First-principles data

Task: estimate the binary-encounter-Bethe (BEB) theory on Hartree-Fock orbitals with an ωB97M-V threshold result for gaseous RuH(hfac)(CO)2 (name: dicarbonyl(hexafluoroacetylacetonato)hydridoruthenium) (remark: not checked against measurements).
Answer: peak electron-impact TICS 24.4 Å² and electron energy at the ionization cross section maximum 106 eV

Q: What does binary-encounter-Bethe (BEB) theory on G0W0 levels//ωB97X-D3(BJ) give for gaseous RhH(PF3)2 (name: hydridobis(trifluorophosphine)rhodium) (remark: not checked against measurements)?
A: The peak electron-impact TICS is 18.9 Å² and the electron energy at the ionization cross section maximum is 97 eV.

Task: estimate the binary-encounter-Bethe (BEB) theory on G0W0 levels//ωB97X-D3(BJ) result for gaseous Si(nBu)Cl3 (name: butyltrichlorosilane) (remark: this method missed its lab check).
Answer: peak electron-impact TICS 24.2 Å²

Task: estimate the binary-encounter-Bethe (BEB) theory on Hartree-Fock orbitals with an ωB97M-V threshold result for gaseous Sn(NEtMe)3 (name: tris(ethylmethylamido)tin) (remark: this method missed its lab check).
Answer: peak electron-impact TICS 34.7 Å²

Task: estimate the binary-encounter-Bethe (BEB) theory on Hartree-Fock orbitals with an ωB97M-V threshold result for gaseous BaI2 (name: barium diiodide) (remark: this method missed its lab check; too low, as an outer core shell is left out).
Answer: peak electron-impact TICS 17.4 Å²

Q: What does binary-encounter-Bethe (BEB) theory on G0W0 levels//ωB97X-D3(BJ) give for gaseous Mg(OH)(acac) (name: (acetylacetonato)(hydroxo)magnesium) (remark: this method missed its lab check)?
A: The peak electron-impact TICS is 19.9 Å².

Q: What does binary-encounter-Bethe (BEB) theory on Hartree-Fock orbitals with an ωB97M-V threshold give for gaseous Sn(OH)(dmap) (name: (1-dimethylamino-2-propoxo)(hydroxo)tin) (remark: this method missed its lab check)?
A: The peak electron-impact TICS is 21.6 Å².

Q: What does binary-encounter-Bethe (BEB) theory on G0W0 levels//ωB97X-D3(BJ) give for gaseous GeCl3(O2CH) (name: trichloro(formato)germane) (remark: this method missed its lab check)?
A: The peak electron-impact TICS is 17.2 Å².

Q: What does binary-encounter-Bethe (BEB) theory on G0W0 levels//ωB97X-D3(BJ) give for gaseous HBr (name: hydrogen bromide) (remark: this method missed its lab check)?
A: The peak electron-impact TICS is 4.67 Å².

Q: What does binary-encounter-Bethe (BEB) theory on G0W0 levels//ωB97X-D3(BJ) give for gaseous LuF (name: lutetium monofluoride) (remark: not checked against measurements)?
A: The peak electron-impact TICS is 6.35 Å² and the electron energy at the ionization cross section maximum is 77 eV.

Task: estimate the binary-encounter-Bethe (BEB) theory on Hartree-Fock orbitals with an ωB97M-V threshold result for gaseous As(CF3)3 (name: tris(trifluoromethyl)arsine) (remark: this method missed its lab check).
Answer: peak electron-impact TICS 14.6 Å²

Task: estimate the binary-encounter-Bethe (BEB) theory on Hartree-Fock orbitals with an ωB97M-V threshold result for gaseous Mg(NH2)(NEt2) (name: amido(diethylamido)magnesium) (remark: this method missed its lab check).
Answer: peak electron-impact TICS 18.7 Å²

Task: estimate the binary-encounter-Bethe (BEB) theory on G0W0 levels//ωB97X-D3(BJ) result for gaseous AlFI (name: fluoroiodoaluminium) (remark: this method missed its lab check).
Answer: peak electron-impact TICS 9.40 Å²

Q: What does binary-encounter-Bethe (BEB) theory on G0W0 levels//ωB97X-D3(BJ) give for gaseous InH3(NCMe) (name: (acetonitrile)trihydridoindium) (remark: this method missed its lab check)?
A: The peak electron-impact TICS is 12.2 Å².

Q: What does binary-encounter-Bethe (BEB) theory on G0W0 levels//ωB97X-D3(BJ) give for gaseous ZnCl(dmae) (name: chloro(2-dimethylaminoethoxo)zinc) (remark: this method missed its lab check)?
A: The peak electron-impact TICS is 20.6 Å².

Q: What does binary-encounter-Bethe (BEB) theory on Hartree-Fock orbitals with an ωB97M-V threshold give for gaseous InMe(iBu) (name: isobutyl(methyl)indium) (remark: this method missed its lab check)?
A: The peak electron-impact TICS is 18.3 Å².

Task: estimate the binary-encounter-Bethe (BEB) theory on Hartree-Fock orbitals with an ωB97M-V threshold result for gaseous AlHCl (name: chlorohydridoaluminium) (remark: this method missed its lab check).
Answer: peak electron-impact TICS 7.03 Å²

Task: estimate the binary-encounter-Bethe (BEB) theory on G0W0 levels//ωB97X-D3(BJ) result for gaseous Hf(SH) (name: (sulfanyl)hafnium) (remark: not checked against measurements).
Answer: peak electron-impact TICS 11.4 Å² and electron energy at the ionization cross section maximum 50 eV

Task: estimate the binary-encounter-Bethe (BEB) theory on G0W0 levels//ωB97X-D3(BJ) result for gaseous Pt(MeCp)Me3 (name: trimethyl(methylcyclopentadienyl)platinum) (remark: not checked against measurements).
Answer: peak electron-impact TICS 33.1 Å² and electron energy at the ionization cross section maximum 70 eV

Task: estimate the binary-encounter-Bethe (BEB) theory on Hartree-Fock orbitals with an ωB97M-V threshold result for gaseous Te(iPr)F (name: fluoro(isopropyl)tellurium) (remark: this method missed its lab check).
Answer: peak electron-impact TICS 13.3 Å²

Task: estimate the binary-encounter-Bethe (BEB) theory on G0W0 levels//ωB97X-D3(BJ) result for gaseous AsMe2(NHMe) (name: dimethyl(methylamino)arsine) (remark: this method missed its lab check).
Answer: peak electron-impact TICS 16.6 Å²

Q: What does binary-encounter-Bethe (BEB) theory on G0W0 levels//ωB97X-D3(BJ) give for gaseous RuI(CO)2 (name: dicarbonyliodoruthenium) (remark: not checked against measurements)?
A: The peak electron-impact TICS is 17.0 Å² and the electron energy at the ionization cross section maximum is 72 eV.

Q: What does binary-encounter-Bethe (BEB) theory on Hartree-Fock orbitals with an ωB97M-V threshold give for gaseous Ni(OH)(hfac) (name: (hexafluoroacetylacetonato)(hydroxo)nickel) (remark: not checked against measurements; its ionization threshold is unsure)?
A: The peak electron-impact TICS is 18.6 Å² and the electron energy at the ionization cross section maximum is 117 eV.

Q: What does binary-encounter-Bethe (BEB) theory on G0W0 levels//ωB97X-D3(BJ) give for gaseous Ta(NMe2)5 (name: pentakis(dimethylamido)tantalum (PDMAT)) (remark: not checked against measurements)?
A: The peak electron-impact TICS is 51.2 Å² and the electron energy at the ionization cross section maximum is 72 eV.

Task: estimate the binary-encounter-Bethe (BEB) theory on G0W0 levels//ωB97X-D3(BJ) result for gaseous NbI3 (name: niobium triiodide) (remark: not checked against measurements).
Answer: peak electron-impact TICS 22.0 Å² and electron energy at the ionization cross section maximum 54 eV

Q: What does binary-encounter-Bethe (BEB) theory on G0W0 levels//ωB97X-D3(BJ) give for gaseous Ru(acac)(CO)2 (name: (acetylacetonato)dicarbonylruthenium) (remark: not checked against measurements)?
A: The peak electron-impact TICS is 28.0 Å² and the electron energy at the ionization cross section maximum is 82 eV.

Q: What does binary-encounter-Bethe (BEB) theory on G0W0 levels//ωB97X-D3(BJ) give for gaseous SiF3(OEt) (name: ethoxytrifluorosilane) (remark: this method missed its lab check)?
A: The peak electron-impact TICS is 12.3 Å².

Task: estimate the binary-encounter-Bethe (BEB) theory on G0W0 levels//ωB97X-D3(BJ) result for gaseous SeCl(NHtBu) (name: (tert-butylamido)chloroselenium) (remark: this method missed its lab check).
Answer: peak electron-impact TICS 21.9 Å²

Q: What does binary-encounter-Bethe (BEB) theory on G0W0 levels//ωB97X-D3(BJ) give for gaseous MoF5Cl (name: chloropentafluoromolybdenum) (remark: not checked against measurements)?
A: The peak electron-impact TICS is 12.7 Å² and the electron energy at the ionization cross section maximum is 105 eV.

Task: estimate the binary-encounter-Bethe (BEB) theory on G0W0 levels//ωB97X-D3(BJ) result for gaseous Hf(NH2)(NMe2)2 (name: amidobis(dimethylamido)hafnium) (remark: not checked against measurements).
Answer: peak electron-impact TICS 26.4 Å² and electron energy at the ionization cross section maximum 70 eV

Q: What does binary-encounter-Bethe (BEB) theory on G0W0 levels//ωB97X-D3(BJ) give for gaseous GeH3(CF3) (name: (trifluoromethyl)germane) (remark: this method missed its lab check)?
A: The peak electron-impact TICS is 9.13 Å².

Q: What does binary-encounter-Bethe (BEB) theory on Hartree-Fock orbitals with an ωB97M-V threshold give for gaseous InHEt (name: ethylhydridoindium) (remark: this method missed its lab check)?
A: The peak electron-impact TICS is 10.6 Å².